La$_2$TiNbGe$_2$ (P$\bar{4}$m2)
functional: HSE06
average volume per atom: 23.8 Å³ per atom

YLiS$_2$ (P2/m)
functional: PET-OMAD-S (machine-learned potential)
average volume per atom: 21.4 Å³ per atom

Fr2MgZnI6 (P-3m1)
functional: optB88-vdW
average volume per atom: 40.5 Å³ per atom

MgAlSiN$_3$ (P2$_1$)
functional: PET-MAD-S 1.6 (machine-learned potential)
average volume per atom: 10.6 Å³ per atom